When an In atom (bonded to 6 O at 2.10 to 2.27 Å) in In-Zn-O in the amorphous phase (In:Zn at. ratio 1:1) (defect-free, quenched sample 5) is calculated with r2SCAN with semicore states (remark: such values missed their lab check, which had only other elements; a learned potential made the glass), the ¹¹⁵In NQCC (C_Q) is -121 MHz. When an In atom (bonded to 6 O at 2.12 to 2.27 Å) in a-InGaZnO (In:Ga:Zn = 1:4:1) (defect-free, quenched sample 7) is calculated with r2SCAN with semicore states (remark: such values missed their lab check, which had only other elements; a learned potential made the glass), the ¹¹⁵In NQCC (C_Q) is 125 MHz. When an In atom (bonded to 5 O; 3.27 Å from the defect) at interstitial H (charge -1; as H on metal; nearest metals Zn at 1.6 Å, In at 2.0 Å, In at 3.3 Å, In at 3.3 Å and Zn at 3.4 Å) in amorphous In-Ga-Zn oxide (In:Ga:Zn = 5:1:6) is calculated with HSE06 on r2SCAN geometries (remark: such values missed their lab check, which had only other elements; a learned potential made the glass; usually not the lowest form at this charge), the ¹¹⁵In NQCC (C_Q) is -216 MHz. We ran r2SCAN with semicore states on an In atom (bonded to 6 O at 2.13 to 2.25 Å) in In2O3 in the amorphous state (defect-free, quenched sample 6) (remark: such values missed their lab check, which had only other elements; a learned potential made the glass) and found that its ¹¹⁵In NQCC (C_Q) is -172 MHz. When an In atom (bonded to 6 O; 3.11 Å from the defect) at interstitial H (charge -1; as H on metal; nearest metals In at 1.9 Å, In at 1.9 Å, In at 2.5 Å, In at 3.1 Å and In at 3.4 Å) in In-Zn-O in the amorphous phase (In:Zn at. ratio 2:1) is calculated with r2SCAN (remark: such values missed their lab check, which had only other elements; a learned potential made the glass; the structure isn't a minimum in HSE06; usually not the lowest form at this charge; includes a lasting rearrangement of the glass), the ¹¹⁵In NQCC (C_Q) is 194 MHz and the quadrupole asymmetry parameter η is 0.20. We ran r2SCAN on an In atom (bonded to 6 O; 3.87 Å from the defect) at an O vacancy with one H 2.3 Å away (charge -1; as H on metal; the missing O was bonded to 2 In and 1 Ga; the metals nearest to the vacant site are Ga at 1.4 Å, In at 1.8 Å, In at 2.2 Å, Ga at 3.3 Å and Zn at 3.5 Å) in a-InGaZnO4 obtained at a quenching rate of 3 K ps⁻¹ (remark: such values missed their lab check, which had only other elements; a learned potential made the glass; metals trap two of the electrons, and in HSE06 such forms are almost never as stable as charge +1) and found that its ¹¹⁵In NQCC (C_Q) is 123 MHz and its quadrupole asymmetry parameter η is 0.70. When an In atom (bonded to 5 O; 3.60 Å from the defect) at an O vacancy holding one H (charge +1; as H on metal; the missing O was bonded to 1 Ga and 3 Zn; nearest metals Zn at 2.0 Å, Zn at 2.2 Å, Ga at 2.3 Å, Zn at 2.7 Å and Zn at 3.3 Å) in a-InGaZnO (In:Ga:Zn = 2:1:2) is calculated with r2SCAN (remark: such values missed their lab check, which had only other elements; a learned potential made the glass), the ¹¹⁵In NQCC (C_Q) is -232 MHz and the quadrupole asymmetry parameter η is 0.73. We ran r2SCAN with semicore states on an In atom (bonded to 5 O at 2.09 to 2.20 Å) in In-Zn-O in the amorphous phase (In:Zn at. ratio 1:2) (defect-free, quenched sample 3) (remark: such values missed their lab check, which had only other elements; a learned potential made the glass) and found that its ¹¹⁵In NQCC (C_Q) is 315 MHz.